Compound, System, Functional, Remark, Result
wurtzite GaN with Li on 2.08% of the cation sites and Hf on 4.17% of the cation sites, "stress-free, one quasi-random Ga45Hf2LiN48 cell, single domain", r2SCAN, not checked against measurements, "piezoelectric tensor element e33 0.85 C/m2; piezoelectric tensor element e31 -0.42 C/m2; piezoelectric tensor element e15 -0.27 C/m2; thin-film piezoelectric stress constant e31,f (clamped) -0.65 C/m2"
polar orthorhombic (Pca21) ZrO2 with Sn on 18.8% of the cation sites, "stress-free, one quasi-random Zr26Sn6O64 cell, single domain, axis 1 the long one and 3 along the polarization as counted from fluorite", r²SCAN+rVV10, not checked against measurements, piezoelectric tensor element e33 -2.83 C/m2; piezoelectric tensor element e31 -3.97 C/m2; piezoelectric tensor element e32 -2.60 C/m2; piezoelectric tensor element e15 -0.57 C/m2; piezoelectric tensor element e24 0.38 C/m2
Li-In co-doped wurtzite ZnO with 4.17% Li and 4.17% In on the cation sites, "stress-free, one quasi-random Zn44Li2In2O48 cell, single domain", r2SCAN, not checked against measurements, "piezoelectric tensor element e33 1.34 C/m2; piezoelectric tensor element e31 -0.65 C/m2; piezoelectric tensor element e15 -0.50 C/m2; thin-film piezoelectric stress constant e31,f (clamped) -1.35 C/m2"
wurtzite GaN with Be on 16.7% of the cation sites and Si on 16.7% of the cation sites, "stress-free, one quasi-random Ga32Be8Si8N48 cell, single domain", PBEsol, not checked against measurements, "piezoelectric tensor element e33 0.66 C/m2; piezoelectric tensor element e31 -0.29 C/m2; piezoelectric tensor element e15 -0.20 C/m2; thin-film piezoelectric stress constant e31,f (clamped) -0.45 C/m2"
polar orthorhombic ZrO2 (space group 29) with cation-site Mg at 3.12% and compensating O vacancies on 1.56% of the O sublattice, "stress-free, one quasi-random Zr31MgO63 cell, single domain, axis 1 the long one and 3 along the polarization as counted from fluorite", r²SCAN+rVV10, not checked against measurements, piezoelectric tensor element e33 -1.47 C/m2; piezoelectric tensor element e31 -1.49 C/m2; piezoelectric tensor element e32 -1.84 C/m2; piezoelectric tensor element e15 -0.24 C/m2; piezoelectric tensor element e24 0.71 C/m2
Li-V co-doped wurtzite AlN with 4.17% Li and 4.17% V on the cation sites, "stress-free, one quasi-random Al44Li2V2N48 cell, single domain", LDA, not checked against measurements, "piezoelectric tensor element e33 1.79 C/m2; piezoelectric tensor element e31 -0.65 C/m2; piezoelectric tensor element e15 -0.31 C/m2; thin-film piezoelectric stress constant e31,f (clamped) -1.27 C/m2"
polar Pca2₁ phase of ZrO2 with 3.12 cat.% Gd and F on 1.56% of anion sites, "stress-free, one quasi-random Zr31GdO63F cell, single domain, axis 1 the long one and 3 along the polarization as counted from fluorite", PBEsol, not checked against measurements, piezoelectric tensor element e33 -1.53 C/m2; piezoelectric tensor element e31 -1.54 C/m2; piezoelectric tensor element e32 -1.77 C/m2; piezoelectric tensor element e15 -0.26 C/m2; piezoelectric tensor element e24 0.77 C/m2
"hexagonal wurtzite GaN containing scandium on 25% of cation sites, arranged as whole columns along [0001]", "stress-free, Ga36Sc12N48 cell, single domain", LDA, not checked against measurements, "piezoelectric tensor element e33 1.44 C/m2; piezoelectric tensor element e31 -0.52 C/m2; piezoelectric tensor element e15 -0.30 C/m2; thin-film piezoelectric stress constant e31,f (clamped) -1.14 C/m2"
polar orthorhombic (Pca21) ZrO2 with Sc on 3.12% of the cation sites and Nb on 3.12% of the cation sites, "stress-free, one quasi-random Zr30ScNbO64 cell, single domain, axis 1 the long one and 3 along the polarization as counted from fluorite", r2SCAN, not checked against measurements, piezoelectric tensor element e33 -1.51 C/m2; piezoelectric tensor element e31 -2.14 C/m2; piezoelectric tensor element e32 -1.97 C/m2; piezoelectric tensor element e15 -0.34 C/m2; piezoelectric tensor element e24 0.75 C/m2
polar Pca2₁ phase of Hf0.5Zr0.5O2 with 12.5 cat.% Al and F on 6.25% of anion sites, "stress-free, one quasi-random Hf14Zr14Al4O60F4 cell, single domain, axis 1 the long one and 3 along the polarization as counted from fluorite", PBEsol, not checked against measurements; a more distorted form of the stress-free polar phase is lower, piezoelectric tensor element e33 -1.61 C/m2; piezoelectric tensor element e31 -2.47 C/m2; piezoelectric tensor element e32 -1.68 C/m2; piezoelectric tensor element e15 -0.52 C/m2; piezoelectric tensor element e24 0.63 C/m2
C-alloyed polar Pca2₁ HfO2 with C on 3.12% of cation sites, "stress-free, one quasi-random Hf31CO64 cell, single domain, axis 1 the long one and 3 along the polarization as counted from fluorite", LDA, not checked against measurements, piezoelectric tensor element e33 -1.14 C/m2; piezoelectric tensor element e31 -1.12 C/m2; piezoelectric tensor element e32 -1.19 C/m2; piezoelectric tensor element e15 -0.15 C/m2; piezoelectric tensor element e24 0.59 C/m2
polar orthorhombic Hf0.5Zr0.5O2 (space group 29) with cation-site Ca at 3.12% and compensating O vacancies on 1.56% of the O sublattice, "(111) film at +2% biaxial strain, one quasi-random Zr16Hf15CaO63 cell, single domain, axis 1 the long one and 3 along the polarization as counted from fluorite", r²SCAN+rVV10, not checked against measurements, piezoelectric tensor element e33 -1.20 C/m2; piezoelectric tensor element e31 -1.81 C/m2; piezoelectric tensor element e32 -1.75 C/m2; piezoelectric tensor element e15 -0.29 C/m2; piezoelectric tensor element e24 0.72 C/m2
wurtzite AlN with Zr on 6.25% of the cation sites and compensating vacancies on 2.08% of the cation sites, "(0001) film at -3% biaxial strain, one quasi-random Al44Zr3N48 cell, single domain", r2SCAN, not checked against measurements, "piezoelectric tensor element e33 1.80 C/m2; piezoelectric tensor element e31 -0.88 C/m2; piezoelectric tensor element e15 -0.51 C/m2; thin-film piezoelectric stress constant e31,f (clamped) -1.48 C/m2"
wurtzite Al0.75Sc0.25N doped with Mg on 12.5% of cation sites and charge-compensated by vacancies on 4.17% of the N sites, "stress-free, one quasi-random Al30Sc12Mg6N46 cell, single domain", PBEsol, not checked against measurements, "piezoelectric tensor element e33 2.68 C/m2; piezoelectric tensor element e31 -0.66 C/m2; piezoelectric tensor element e15 -0.23 C/m2; thin-film piezoelectric stress constant e31,f (clamped) -2.52 C/m2"
wurtzite-type Al0.75Sc0.25N with yttrium substituted on 8.33% of the cation sites, "(0001) film at +2% biaxial strain, one quasi-random Al32Sc12Y4N48 cell, single domain", PBEsol, not checked against measurements, "piezoelectric tensor element e33 3.17 C/m2; piezoelectric tensor element e31 -0.75 C/m2; piezoelectric tensor element e15 -0.18 C/m2; thin-film piezoelectric stress constant e31,f (clamped) -3.19 C/m2"
Ti-alloyed polar Pca2₁ ZrO2 with Ti on 12.5% of cation sites, "(111) film at 0% biaxial strain, one quasi-random Zr28Ti4O64 cell, single domain, axis 1 the long one and 3 along the polarization as counted from fluorite", LDA, not checked against measurements, piezoelectric tensor element e33 -2.20 C/m2; piezoelectric tensor element e31 -2.25 C/m2; piezoelectric tensor element e32 -2.25 C/m2; piezoelectric tensor element e15 -0.41 C/m2; piezoelectric tensor element e24 0.87 C/m2